Simulation summary

A tantalum antisite on the terbium site (Ta_Tb) in fergusonite terbium tantalate was studied in r²SCAN with HSE06 band edges (remark: further charges may be stable), where its unpaired electrons outside 4f shells (charge +2) equals 0.00 and its unpaired electrons outside 4f shells (charge +1) equals 1.
Mg on Ga's site in Ga2Si2O7 (space group P21/c) was studied in r²SCAN with HSE06 band edges, where its unpaired electrons (charge +1) equals 0.00, its unpaired electrons (charge 0) equals 1 and its unpaired electrons (charge -1) equals 0.00.
Within r²SCAN, orthorhombic Zn3Sn2O7 (110) (space group Cmc21) (terminated by O over Zn) is found to have a filled surface states above valence top of 0.72 eV and a tensile surface stress averaged over directions of 0.5 N/m.
A titanium dopant on a hafnium site (Ti_Hf) in polar orthorhombic hafnia (space group Pca21) was studied in HSE (remark: the host may rearrange around Ti_Hf(+2); shallow levels aren't counted), where its highest stable charge equals 2 e.
A random alloy of CdGe0.25Si0.75As2 (space group I-42d) was studied in HSE, where its calculated band gap equals 1.23 eV.
cubic Laves phase YNi2 (311) (terminated by Y over 3 Ni) was studied in r²SCAN, where its work function equals 3.32 eV.
Within r²SCAN, tetragonal La2MgPt4Si3 (100) (space group P-4m2) (terminated by LaPt2Si2 over LaMgPt2Si) is found to have a work function of 3.91 eV.
A neutral missing titanium atom (v_Ti) in rhombohedral TiTaC2 (space group R-3m) (Ti-rich chemical potentials) was studied in r²SCAN, where its unrelaxed formation energy equals 6.90 eV and its change of net moment equals 0.0 μB.
Within r²SCAN+rVV10 with HSE06 band edges, a missing germanium atom (v_Ge) in monoclinic Rb2GeS3 (space group C2/m) is found to have a transition level above valence band (+2/+1) of 0.43 eV, a transition level below conduction band (+2/+1) of 2.96 eV, a transition level above valence band (+1/0) of 0.83 eV, a transition level below conduction band (+1/0) of 2.56 eV, a transition level above valence band (0/-2) of 2.74 eV and a transition level below conduction band (0/-2) of 0.66 eV.
Within r²SCAN with HSE06 band edges, a missing strontium atom (v_Sr) in rhombohedral SrCaNF (space group R3m) is found to have a transition level above valence band (+4/+3) of 0.85 eV, a transition level below conduction band (+4/+3) of 2.00 eV, a transition level above valence band (+1/-1) of 1.15 eV, a transition level below conduction band (+1/-1) of 1.70 eV, a transition level above valence band (-1/-2) of 1.18 eV and a transition level below conduction band (-1/-2) of 1.67 eV.
Within HSE, orthorhombic AgGaTeSe (110) (space group I212121) (terminated by Se over AgGa, from the bulk band edges) is found to have an electron affinity of 4.46 eV.
Within r²SCAN+U, a random alloy of LaV0.75Fe0.25O3 (space group P21/c) is found to have a mixing energy of 7.5 meV/atom, an interaction parameter of 0.199 eV per shared site, a density of 6.51 g/cm³ and a volume above Vegard's law of 0.3 %.
Within r²SCAN+rVV10, orthorhombic Ba3Al2P4 (001) (space group Pnma) (terminated by Ba over P) is found to have a surface energy of 0.82 J/m2.
Within r²SCAN, tetragonal Ga2GeSe (101) (space group I-42d) (terminated by a half-occupied layer of Ga over Ge, from the bulk band edges) is found to have an electron affinity of 4.04 eV.
Within r²SCAN, the (001) surface of AgPtTeO6 (space group C2/c) (ending in half a plane of Ag over 3 O) is found to have a moment within spheres of topmost atoms (Ag) of 0.00 μB.
Li on Be's site in SrBe3O4 (space group P-62c) (site 4f at 1/3 2/3 0.57) was studied in r²SCAN with HSE06 band edges (remark: further charges may be stable), where its transition level above valence band (0/-1) equals 1.54 eV and its transition level below conduction band (0/-1) equals 4.18 eV.
Within r²SCAN with HSE06 band edges, a nitrogen antisite on the aluminum site (N_Al) in monoclinic ordered In0.25Al0.75N (space group Cm) (on the 2a site, fractional coordinates 0.5, 0, 0.5) (remark: further charges may be stable) is found to have a unpaired electrons (charge +2) of 0.00, a unpaired electrons (charge +1) of 1, a unpaired electrons (charge 0) of 0.00 and a unpaired electrons (charge -1) of 1.
double perovskite Sr2YbSbO6 (001) (terminated by O over 2 Sr and, on the other side, terminated by 2 O over YbSb) was studied in r²SCAN, where its mean surface energy equals 1.25 J/m², its empty surface states below conduction bottom equals 0.37 eV and its mean tensile surface stress averaged over directions equals 1.2 N/m.
monoclinic K3BP2 (001) (space group C2/c) (terminated by K over P, from the bulk band edges) was studied in r²SCAN+rVV10, where its electron affinity equals 0.45 eV.
A neutral Mg vacancy in Mg3Ni20B6 (space group Fm-3m) (site 4a at 0 0 0, Mg-rich) was studied in r²SCAN, where its formation energy equals 1.67 eV.
tetragonal Rb2Cu2TiS4 (100) (space group P42/mcm) (terminated by a half-occupied layer of Cu over Rb, from the bulk band edges) was studied in r²SCAN, where its electron affinity equals 1.87 eV.
Within r²SCAN, As migration by the interstitial mechanism in In2O3 (bixbyite, charge +3) (remark: this method missed its lab check) is found to have a migration barrier (in all three dimensions) of 1.62 eV.
rhombohedral ordered In0.5Al0.5As (01-18) (space group R3m) (terminated by InAlAs over As, from the bulk band edges) was studied in r²SCAN+rVV10, where its ionization potential equals 5.09 eV.
A vanadium dopant on a magnesium site in orthorhombic YMgAlSe4 (space group Imma) (growth conditions most conducive to defect formation) was studied in r²SCAN+rVV10 with HSE06 band edges (remark: further charges may be stable), where its formation energy with Fermi level at valence band top (charge +3) equals -0.08 eV, its formation energy with Fermi level at valence band top (charge +2) equals -0.87 eV, its formation energy with Fermi level at valence band top (charge +1) equals -0.80 eV and its formation energy with Fermi level at valence band top (charge 0) equals 0.00 eV.
A phosphorus dopant on a sulfur site (P_S) in rock-salt cadmium sulphide was studied in r²SCAN with HSE06 band edges, where its unpaired electrons (charge +3) equals 0.00, its unpaired electrons (charge +1) equals 0.00, its unpaired electrons (charge 0) equals 1 and its unpaired electrons (charge -1) equals 0.00.
Within r²SCAN+rVV10, triclinic Au2ReCl8 (space group P-1) is found to have a layer thickness between outermost nuclei of 3.20 Å, a layer spacing in the crystal of 4.73 Å and a shortest contact between layers of 3.23 Å.
Within r²SCAN+rVV10, rhombohedral Cr3TiTe8 (space group R-3m) is found to have a volume of 27.0 Å³/atom.
Within r²SCAN, cubic Fe3NiN (111) (space group Pm-3m) (terminated by N over Fe3Ni) is found to have a work function of 5.74 eV.
orthorhombic La4As3O4 (010) (space group Amm2) (terminated by La4As3O4 over La4As3O4) was studied in r²SCAN, where its surface energy equals 0.97 J/m2.
The (0001) surface of Ba3(BO3)As (space group P63/mmc) (ending in half a plane of As over Ba) was studied in r²SCAN, where its surface energy equals 0.90 J/m2.
Within r²SCAN+rVV10 with HSE06 band edges, a selenium dopant on an arsenic site (Se_As) in monoclinic K3BAs2 (space group C2/c) (remark: further charges may be stable) is found to have a unpaired electrons (charge +1) of 0.00 and a unpaired electrons (charge 0) of 1.
Within r²SCAN+rVV10, monoclinic Mn2VS6 (space group C2/m) is found to have an exfoliation energy of 20.4 meV/Å², an exfoliation energy of 63 meV/atom, an exfoliation energy from a better stacking of 21.1 meV/Å², a layer states at Fermi level of 0.43 per eV per atom and a layer work function of 6.01 eV.